DFT results

Crystal	Space group	Case	Method	Largest spin moment on one atom [μB]	Energy relative to the ferromagnetic start [meV per Mn atom]
HgMn3Se3Te	P3m1	spins alternating (11-20) planes	PBEsol	4.119	-199.8